{"compound": "α-cristobalite SiO2(101) surface with 4.9 single silanol groups per nm²", "system": "C atom (in C3H9O3Si; bonded to 3 H and Si; one of 2 alike) of the adsorbed product of the step O-SiMe3* + O3 → O-SiMe2(CH2-OOOH)* (earlier: SiMe3(NMe2) binds at O-H and loses NMe2 as HNMe2), at a coverage of 0.61/nm²", "method": "r2SCAN on r2SCAN+rVV10 geometries", "remark": "the product may have lower forms", "Bader charge of C (ground state) [e]": -0.78, "Bader charge of C (with the core hole, counting its charge) [e]": -1.43, "adsorbate's gain of Bader electrons with the core hole (which overstates the charge transfer)": 0.07, "range of the initial-state C 1s shifts over the like atoms (highest less lowest) [eV]": 0.11}